Simulation summary

We ran HSEsol on Mg3Hg4S5Se2 [R3m] and found that its theoretical minimum direct band gap is 1.052 eV and its hole effective mass (harmonic mean over directions) is 0.324 m₀.